Computed values

formula	symmetry	case	method	remark	result
gas-phase dissociative electron attachment e⁻ + PtCl2(cod) → PtCl(cod) + Cl⁻	-	cod: 1,5-cyclooctadiene	PBE0-D3(BJ)//ωB97X-D3(BJ)	not checked against measurements	Eth (thermochemical, 0 K) 0.15 eV
wet-etch step in which HF in water breaks the Ga-As bond of the GaAs cluster model Ga(OH)₂(H₂O)-AsH₂	-	extra explicit waters: 4, etchant: 1 M, path: new group binds to the metal first	LC-ωPBE-D3(BJ)/SMD//B3LYP-D4	this method missed its lab check; the metal has fewer neighbors than in many solids, so may react far more easily than its film; the metal may hold too few waters; ωB97M-V's barriers on metals are below measured ones	ΔG‡(25 °C, largest rise from reactants or any earlier minimum) 64.1 kJ/mol; log₁₀(k_TST/s⁻¹) per bond (25 °C, [etchant] = 1 M) 1.6
fluorinated wurtzite ZnO(10-10), with 11.9 F per nm²	-	C atom (bonded to H, O and 2 C) of intact adsorbed iPrOH, coverage 0.75 per nm²	r2SCAN+rVV10	the surface is metastable, as it has a lower form; a bond of the surface opens	d(C–H) 1.09 Å; d(C–O) 1.47 Å; C–C bond length 1.51 Å; vertical offset Δz from the highest non-H atom of the pre-adsorption surface 2.3 Å
TiAl3	I4/mmm	Cr migration by the vacancy mechanism, starting from Cr on Al's site and a vacancy of Al, whose lowest pair has Cr moved to Ti's site	RPBE on r2SCAN geometries	-	m_Cr at the TS 2.76 μ_B
amorphous oxide with a metal composition of In:Ga:Zn = 4:2:3	-	Ga atom (neighbours O at 1.85, 1.94, 1.98 and 2.09 Å; H at 1.69 Å; nearest metal Zn at 2.82 Å; 1.69 Å from the defect) at an O vacancy holding one H (charge 0; as H on metal; the missing O was bonded to 2 In and 1 Zn; nearest metals Zn at 1.9 Å, In at 1.9 Å, In at 2.9 Å, In at 2.9 Å and Ga at 3.2 Å)	HSE06 on r2SCAN geometries	a learned potential made the glass; this form is never the stable one in HSE06	spin-up minus spin-down s-electron count in the atomic PAW sphere 0.014 electrons; l = 1 projected spin population in the atom's PAW augmentation sphere 0.021 electrons; l = 2 spin population in the atom's PAW augmentation sphere 0.007 electrons
gaseous Ti(OMe)3(OSiMe3)	-	name: trimethoxo(trimethylsiloxo)titanium	ωB97M-V//ωB97X-D3(BJ)	-	energy of the relaxed cation relative to the cation at the neutral geometry -0.90 eV
diamond cubic Si	Fd-3m	Zn on Si's site next to interstitial Cr, charge 0, spin 2, about Cs symmetry, nucleus: Si with 4 Si at 2.33 to 2.42 Å and 1 Cr at 2.54 Å, 2.54 Å from the atom with the most spin, mean of 2 alike	HSE	the isotropic part lacks core polarization	²⁹Si A-tensor principal component of least magnitude 6.02 MHz; intermediate-magnitude principal value of the ²⁹Si hyperfine tensor 6.85 MHz; ²⁹Si principal hyperfine coupling constant of largest magnitude 9.18 MHz
α-aluminium oxide	-	interstitial Rh atom, charge +2, spin 1/2, about Ci symmetry, nucleus: O with 4 Al at 1.88 to 2.08 Å and 1 Rh at 2.16 Å, 2.16 Å from the atom with the most spin, mean of 2 alike	r2SCAN on HSE06 geometries	-	CQ(¹⁷O) 1.84 MHz; integrated spin magnetization in the atom's Voronoi volume 0.125 electrons